Simulation summary

clean (0001) surface of ruthenium, reaction [C6H5N]H* + Rh(acac)3 → [C6H5N]Rh(acac)2* + Hacac (Rh(acac)3 = tris(acetylacetonato)rhodium) at a full inhibitor layer of aniline (bound by aniline → C6H6N* + ½ H2; 1.9 per nm²), surface cell area 1.57 nm², p = 10 Pa / transition-state theory on optB88-vdW//r²SCAN+rVV10 (remark: not checked against measurements; the top may be a constrained point on the way into the layer; with estimated vibrations) / log10 of the net rate per site in s⁻¹ at 150 °C, ignoring competing reactions -6.6 / log10 of the net rate per site in s⁻¹ at 250 °C, ignoring competing reactions -6.5 / log10 of the net rate per site in s⁻¹ at 350 °C, ignoring competing reactions -6.3
bare Mo(110), reaction [C6H6N]* + Si(OH)(OtBu)3 → OH* + [C6H6N]Si(OtBu)3* (Si(OH)(OtBu)3 = tris(tert-butoxy)(hydroxy)silane) at a full inhibitor layer of aniline (bound by aniline → C6H6N* + ½ H2; 2.6 per nm²), 1.54 nm² cell, gas at 10 Pa / transition-state theory on rev-vdW-DF2//r²SCAN+rVV10 (remark: not checked against measurements; the product can fall back, so it assumes a further step that takes 1 s; with estimated vibrations) / log10 of the net rate per site in s⁻¹ at 150 °C, ignoring competing reactions -23.2 / log10 of the net rate per site in s⁻¹ at 250 °C, ignoring competing reactions -19.5 / log10 of the net rate per site in s⁻¹ at 350 °C, ignoring competing reactions -18.1
bare cubic TaN(100), distorted, reaction HfCl4 → HfCl3* + Cl* at a full inhibitor layer of butylphosphonic acid (bound by BuPO3H2 → PC4H10O3* + ½ H2; 5.2 per nm²), 1.54 nm² cell, gas at 10 Pa / transition-state theory on optB88-vdW//r²SCAN+rVV10 (remark: not checked against measurements; a structure isn't fully relaxed; from a constrained structure, not a true saddle; its electronic state is in doubt; the final products' energy is unknown; the ideal slab's distortion is peculiar to this cell; with estimated vibrations) / log10 of the net rate per site in s⁻¹ at 150 °C, ignoring competing reactions -74.8 / log10 of the net rate per site in s⁻¹ at 250 °C, ignoring competing reactions -60.7 / log10 of the net rate per site in s⁻¹ at 350 °C, ignoring competing reactions -51.1
amorphous HfO2 substrate (OH coverage 6.7 nm⁻²) on which Mo(CO)6 has reacted to give surface-bound Mo(CO)5 and free CO, reaction Mo(CO)5* + H2 → Mo(CO)4(H2)* + CO, surface cell area 1.19 nm², p = 10 Pa / transition-state theory on optB88-vdW//r²SCAN+rVV10 (remark: not checked against measurements; one patch of a glass that a learned potential made; the ligand could probably leave far faster unaided) / log10 of the net rate per site in s⁻¹ at 150 °C, ignoring competing reactions -7.3 / log10 of the net rate per site in s⁻¹ at 250 °C, ignoring competing reactions -4.7 / log10 of the net rate per site in s⁻¹ at 350 °C, ignoring competing reactions -3.0 / log10 of the net rate per site in s⁻¹ at 450 °C, ignoring competing reactions -1.8
wurtzite CoO(0001) with 5.7 bridging OH per nm² (a model of cobalt's native oxide), reaction O-[C3H9Si]* + HfCl4 → O-HfCl3* + [C3H9Si]Cl at a full inhibitor layer of (dimethylamino)trimethylsilane (bound by SiMe3(NMe2) + H* → SiC3H9* + C2H7N; 2.8 per nm²), 1.40 nm² cell, gas at 10 Pa / transition-state theory on rev-vdW-DF2//r²SCAN+rVV10 (remark: not checked against measurements; other bonds change too; this method nearly closes the oxide's gap; with estimated vibrations) / log10 of the net rate per site in s⁻¹ at 150 °C, ignoring competing reactions -15.7 / log10 of the net rate per site in s⁻¹ at 250 °C, ignoring competing reactions -13.2 / log10 of the net rate per site in s⁻¹ at 350 °C, ignoring competing reactions -11.5
a-Al2O3 slab with 7.2 surface OH per nm², reaction O-H* + SiPh(OMe)3 → O-SiPh(OMe)2* + MeOH (SiPh(OMe)3 = trimethoxy(phenyl)silane), surface cell area 2.22 nm², p = 10 Pa / transition-state theory on optB88-vdW//r²SCAN+rVV10 (remark: r2SCAN+rVV10 missed its lab check on sticking probabilities; a higher saddle may lie on the way; an unconfirmed saddle; from a constrained structure, not a true saddle; one patch of a glass that a learned potential made; the saddle may be that of another motion; the slab has a lower form) / log10 of the net rate per site in s⁻¹ at 150 °C, ignoring competing reactions -2.3 / log10 of the net rate per site in s⁻¹ at 250 °C, ignoring competing reactions -0.1 / log10 of the net rate per site in s⁻¹ at 350 °C, ignoring competing reactions -0.7 / log10 of the net rate per site in s⁻¹ at 450 °C, ignoring competing reactions -1.3
clean (110) surface of tungsten, reaction [C6H5N]H* + Hf(NMe2)4 → [C6H5N]Hf(NMe2)3* + HNMe2 (Hf(NMe2)4 = tetrakis(dimethylamido)hafnium) at a full inhibitor layer of aniline (bound by aniline → C6H6N* + ½ H2; 2.7 per nm²), less one molecule per cell,, surface cell area 1.48 nm², p = 10 Pa / transition-state theory on r²SCAN+rVV10 (remark: not checked against measurements; with estimated vibrations) / log10 of the net rate per site in s⁻¹ at 150 °C, ignoring competing reactions 0.2 / log10 of the net rate per site in s⁻¹ at 250 °C, ignoring competing reactions -1.1 / log10 of the net rate per site in s⁻¹ at 350 °C, ignoring competing reactions -2.0
clean (111) surface of copper, reaction Si2Cl6 → Si(SiCl3)Cl2* + Cl* at a full inhibitor layer of aniline (bound by aniline → C6H6N* + ½ H2; 5.4 per nm²), surface cell area 1.48 nm², p = 10 Pa / transition-state theory on rev-vdW-DF2//r²SCAN+rVV10 (remark: not checked against measurements; a surface atom is drawn up, over an unknown barrier; from a constrained structure, not a true saddle; its electronic state is in doubt; the final products' energy is unknown; with estimated vibrations) / log10 of the net rate per site in s⁻¹ at 250 °C, ignoring competing reactions -26.0 / log10 of the net rate per site in s⁻¹ at 400 °C, ignoring competing reactions -20.2 / log10 of the net rate per site in s⁻¹ at 550 °C, ignoring competing reactions -16.5